DFT results

Within r2SCAN, Sc6WSb2 [P-62m] is found to have an ε1 at 633 nm of -4.1 and an ε″(633 nm) of 22.